compound	space group	case	method	remark	ΔE_sub [eV]
Ga8TeSe3S4	P1	P substituting for Se (site 2 of 3), 1 in 6	PET-OMat-S (machine-learned potential)	doubtful: it includes the strain energy of another functional's geometry	1.39
Cu3Au-type MnNi3	-	lithium on the nickel site, on 1 of 24 sublattice sites	TM	doubtful: it includes the strain energy of another functional's geometry	0.81
IrIn3	Cmcm	Sn substituting for In (3-fold site), 1 in 18	MACE-MPA-0 (machine-learned potential)	-	0.08
AgZn3InS5	P1	Cd substituting for Zn (site 1 of 6), 1 in 12	r²SCAN+D4	-	0.42
Ti4NbC4	I4/m, tetragonal	silicon on the carbon site, on 1 of 16 sublattice sites	BEEF-vdW	doubtful: it includes the strain energy of another functional's geometry	3.10
Ba2InTe4	P21/m, monoclinic	yttrium on the barium site (11-fold site), on 1 of 8 sublattice sites	DFT (r2SCAN)	doubtful: the cells may differ in a second way, such as a distortion that only some of them made, so their differences needn't come from the stated change	1.22
CsCl-type PdAl	-	gold on the palladium site, on 1 of 16 sublattice sites	MACE-MPA-0 (machine-learned potential)	-	1.13
MgSeO4	Pnma	Br substituting for O (site 3 of 3), 1 in 32	DFT (r2SCAN)	-	3.56
CuInCr4S8	F-43m, cubic	arsenic on the sulfur site (next to 3 Cr and 1 In), on 1 of 16 sublattice sites	r²SCAN+rVV10	doubtful: it includes the strain energy of another functional's geometry	2.28
OsCl4	Cmmm	Bi substituting for Os, 1 in 6	r²SCAN+rVV10	-	-1.23
ordered Cd0.375Hg0.125Zn0.5Te	R3m, rhombohedral	vanadium on the zinc site (site 2 of 4), on 1 of 12 sublattice sites	DFT-PBEsol	doubtful: it relaxed to a cell whose proportions differ from the given one's by over 8%	1.61
ordered AgGaS1.5Te0.5	C2, monoclinic	bromine on the sulfur site (site 1 of 2), on 1 of 12 sublattice sites	DFT (LDA)	doubtful: it includes the strain energy of another functional's geometry	0.97